First-principles data

With PBEsol, harmonic, we obtain for orthorhombic VTa2CAs (Cmcm) a lowest optical phonon at Γ (negative if imaginary) by PBEsol of 86 cm⁻¹, a highest phonon at Γ without the LO shift by PBEsol of 698 cm⁻¹, a lowest phonon among the waves that double the cell (negative if imaginary) by PBEsol of 57 cm⁻¹, a most imaginary phonon (negative, or 0 if there is none) by PBEsol of 0 cm⁻¹, a top of the phonon spectrum by PBEsol of 699 cm⁻¹ and a mean phonon frequency by PBEsol of 272 cm⁻¹.